Computed values

[HISS] O_i near the SiO2/4H-SiC(1-100) interface, 5.5 Å deep in the 4H-SiC at interface 2, 0 charge state bonded to 1 C + 1 Si, -2 charge state bonded to 4 Si (remark: one site in one model; one charge is only metastable; the same calculation in HSE06 missed its lab check): defect level (0/-1) above E_V of 4H-SiC = 3.99 eV